DFT results

formula & symmetry & functional & result \\
\hline
Nb$_{4}$FeTe$_{4}$ & Pbam, orthorhombic & r²SCAN+rVV10 & average QTAIM atomic volume of Fe 14.0 Å³; average QTAIM atomic volume of Nb 15.5 Å³; average QTAIM atomic volume of Te 39.5 Å³ \\
Ca2GaBiSb & Pmmn & r²SCAN+rVV10 & average QTAIM atomic volume of Ca 15.4 Å³; average QTAIM atomic volume of Ga 26.4 Å³; average QTAIM atomic volume of Bi 40.2 Å³; average QTAIM atomic volume of Sb 44.9 Å³ \\
NbLi$_{5}$O$_{5}$ & C2/c, monoclinic & r2SCAN & average QTAIM atomic volume of Li 3.1 Å³; average QTAIM atomic volume of Nb 10.4 Å³; average QTAIM atomic volume of O 17.3 Å³ \\
CrP$_{5}$O$_{15}$ & Pc, monoclinic & r²SCAN+U+rVV10 & average QTAIM atomic volume of Cr 7.6 Å³; average QTAIM atomic volume of P 2.9 Å³; average QTAIM atomic volume of O 16.2 Å³ \\
ZnZrMg & I4mm, tetragonal & r2SCAN & average QTAIM atomic volume of Mg 8.0 Å³; average QTAIM atomic volume of Zr 25.4 Å³; average QTAIM atomic volume of Zn 24.6 Å³ \\
BiPtCa & P6$_{3}$mc, hexagonal & r2SCAN & average QTAIM atomic volume of Ca 13.7 Å³; average QTAIM atomic volume of Pt 29.4 Å³; average QTAIM atomic volume of Bi 28.9 Å³ \\
Nb6FeAl & Pm-3 & r2SCAN & average QTAIM atomic volume of Nb 17.3 Å³; average QTAIM atomic volume of Fe 16.5 Å³; average QTAIM atomic volume of Al 15.6 Å³ \\
C12H8N2O4Zn & Fdd2 & r²SCAN+rVV10 & average QTAIM atomic volume of N 14.3 Å³; average QTAIM atomic volume of H 5.9 Å³; average QTAIM atomic volume of Zn 10.2 Å³; average QTAIM atomic volume of C 9.7 Å³; average QTAIM atomic volume of O 16.8 Å³ \\
Ag$_{2}$TeO$_{4}$ & C2/c, monoclinic & r2SCAN & average QTAIM atomic volume of Ag 18.6 Å³; average QTAIM atomic volume of Te 8.7 Å³; average QTAIM atomic volume of O 12.4 Å³ \\
ZnAgBr$_{3}$ & C2/m, monoclinic & r²SCAN+rVV10 & average QTAIM atomic volume of Ag 21.9 Å³; average QTAIM atomic volume of Zn 13.7 Å³; average QTAIM atomic volume of Br 34.0 Å³ \\
CsHgSiTe3 & C2/m & r²SCAN+rVV10 & average QTAIM atomic volume of Cs 38.8 Å³; average QTAIM atomic volume of Hg 30.7 Å³; average QTAIM atomic volume of Si 16.1 Å³; average QTAIM atomic volume of Te 45.5 Å³ \\
Co$_{3}$Zr$_{2}$Si$_{5}$ & Ibam, orthorhombic & r2SCAN & average QTAIM atomic volume of Zr 13.4 Å³; average QTAIM atomic volume of Co 13.9 Å³; average QTAIM atomic volume of Si 13.4 Å³ \\
Zn$_{4}$RhNi$_{2}$ & I4/mmm, tetragonal & r2SCAN & average QTAIM atomic volume of Ni 13.1 Å³; average QTAIM atomic volume of Rh 17.1 Å³; average QTAIM atomic volume of Zn 12.9 Å³ \\
Hf3O & P6322 & r2SCAN & average QTAIM atomic volume of Hf 19.6 Å³; average QTAIM atomic volume of O 9.8 Å³ \\
Cu2As4S3Cl2 & P21/m & r²SCAN+rVV10 & average QTAIM atomic volume of Cu 13.2 Å³; average QTAIM atomic volume of As 23.5 Å³; average QTAIM atomic volume of S 22.9 Å³; average QTAIM atomic volume of Cl 27.3 Å³ \\
AuAg$_{6}$Pt & P4/mmm, tetragonal & r2SCAN & average QTAIM atomic volume of Pt 19.6 Å³; average QTAIM atomic volume of Ag 16.0 Å³; average QTAIM atomic volume of Au 19.7 Å³ \\
SnZn$_{5}$La$_{2}$ & Cmcm, orthorhombic & r2SCAN & average QTAIM atomic volume of La 23.3 Å³; average QTAIM atomic volume of Zn 18.7 Å³; average QTAIM atomic volume of Sn 32.5 Å³ \\
C$_{21}$H$_{16}$NOP & P-1, triclinic & r²SCAN+rVV10 & average QTAIM atomic volume of C 11.2 Å³; average QTAIM atomic volume of H 6.5 Å³; average QTAIM atomic volume of P 18.5 Å³; average QTAIM atomic volume of O 19.1 Å³; average QTAIM atomic volume of N 13.7 Å³ \\
PtBa$_{2}$S$_{3}$ & Immm, orthorhombic & r²SCAN+rVV10 & average QTAIM atomic volume of Ba 26.2 Å³; average QTAIM atomic volume of Pt 24.4 Å³; average QTAIM atomic volume of S 27.7 Å³ \\
AgTe2O6 & P-31m & r2SCAN & average QTAIM atomic volume of Ag 19.6 Å³; average QTAIM atomic volume of Te 10.4 Å³; average QTAIM atomic volume of O 14.6 Å³ \\
NbTa$_{2}$Ti$_{3}$C$_{6}$ & C2/m, monoclinic & r2SCAN & average QTAIM atomic volume of Ti 7.9 Å³; average QTAIM atomic volume of Ta 10.6 Å³; average QTAIM atomic volume of Nb 10.6 Å³; average QTAIM atomic volume of C 12.1 Å³ \\
Bi$_{2}$CeLi$_{3}$Se$_{6}$ & C2/m, monoclinic & r2SCAN & average QTAIM atomic volume of Li 4.2 Å³; average QTAIM atomic volume of Ce 21.2 Å³; average QTAIM atomic volume of Bi 23.2 Å³; average QTAIM atomic volume of Se 36.1 Å³ \\
NbSc$_{2}$N$_{3}$ & Pnma, orthorhombic & r2SCAN & average QTAIM atomic volume of Sc 8.5 Å³; average QTAIM atomic volume of Nb 11.3 Å³; average QTAIM atomic volume of N 12.5 Å³ \\
Fr2MnSe2 & Ibam & r²SCAN+rVV10 & average QTAIM atomic volume of Fr 44.3 Å³; average QTAIM atomic volume of Mn 14.2 Å³; average QTAIM atomic volume of Se 41.1 Å³ \\
TaIrCu & Imm2 & r2SCAN & average QTAIM atomic volume of Ta 12.9 Å³; average QTAIM atomic volume of Ir 18.9 Å³; average QTAIM atomic volume of Cu 11.8 Å³ \\
RhNi$_{2}$Cr & P4/mmm, tetragonal & r2SCAN & average QTAIM atomic volume of Cr 9.7 Å³; average QTAIM atomic volume of Ni 11.3 Å³; average QTAIM atomic volume of Rh 15.4 Å³ \\
CuPtPdMg & F-43m, cubic & r2SCAN & average QTAIM atomic volume of Mg 5.0 Å³; average QTAIM atomic volume of Pd 18.3 Å³; average QTAIM atomic volume of Pt 22.2 Å³; average QTAIM atomic volume of Cu 11.5 Å³ \\
KMnAlO4 & P2/m & r²SCAN+U & average QTAIM atomic volume of K 18.3 Å³; average QTAIM atomic volume of Mn 6.7 Å³; average QTAIM atomic volume of Al 3.2 Å³; average QTAIM atomic volume of O 14.0 Å³ \\
AuK$_{2}$As & Cmcm, orthorhombic & r²SCAN+rVV10 & average QTAIM atomic volume of K 22.3 Å³; average QTAIM atomic volume of Au 32.5 Å³; average QTAIM atomic volume of As 37.3 Å³ \\
Tl3YBi2Te6 & C2/m & r²SCAN+rVV10 & average QTAIM atomic volume of Tl 31.8 Å³; average QTAIM atomic volume of Y 16.9 Å³; average QTAIM atomic volume of Bi 26.7 Å³; average QTAIM atomic volume of Te 41.7 Å³ \\
C$_{6}$H$_{4}$Cl$_{2}$CuN$_{2}$ & P2$_{1}$/c, monoclinic & r²SCAN+rVV10 & average QTAIM atomic volume of Cu 10.6 Å³; average QTAIM atomic volume of C 10.5 Å³; average QTAIM atomic volume of N 18.4 Å³; average QTAIM atomic volume of H 5.7 Å³; average QTAIM atomic volume of Cl 27.4 Å³ \\
C5H5N3O4 & P21/c & r²SCAN+rVV10 & average QTAIM atomic volume of C 7.2 Å³; average QTAIM atomic volume of H 4.6 Å³; average QTAIM atomic volume of O 15.8 Å³; average QTAIM atomic volume of N 10.3 Å³ \\